First-principles data

Task: estimate the DFT-r2SCAN result for a Ga atom (with a share of the trapped electrons; neighbours O at 1.87, 1.88 and 1.93 Å; nearest metal In at 2.66 Å; 2.78 Å from the defect) at interstitial H (charge -1; as a hydroxyl; nearest metals Zn at 2.4 Å, Zn at 2.4 Å, Zn at 2.5 Å, In at 2.7 Å and Ga at 2.8 Å) in amorphous InGaZnO4 (remark: not checked against measurements; a learned potential made the glass; metals trap two of the electrons, and in HSE06 such forms are almost never as stable as charge +1; includes a lasting rearrangement of the glass; without the cell's charged background, about 0.2 eV higher per unit of positive charge; with the core hole its sign may differ).
Answer: initial-state Ga 1s binding-energy shift (relative to its element's mean in the defect-free film) 0.29 eV and initial-state Ga 1s binding-energy shift (relative to the same atom without the defect) 0.49 eV